| Crystal | Space group | Case | Functional | Result |
|---|---|---|---|---|
| PbSiO<sub>4</sub> | I4<sub>1</sub>/amd | - | HSE | computed lowest direct bandgap 2.04 eV; computed SOC-corrected band gap 2.07 eV |
| SrRh2As2 | I4/mmm | (105) surface | r²SCAN | E<sub>vac</sub> − E<sub>F</sub> 3.27 eV |
| Cs<sub>2</sub>In<sub>2</sub>SiSe<sub>6</sub> | I4/mcm | - | the study of doping limits (r2SCAN, against HSE06's band edges) | VBM-referenced Fermi energy at the hole-doping limit 0.86 eV; upper limit of the Fermi level under n-type doping, measured down from the CBM 0.93 eV; higher of the two doping limits, each measured into the gap from its band edge 0.93 eV |
| Zr16Cd5Ga5N8 | P-6m2 | - | r²SCAN | volume 16.9 Å^3/atom |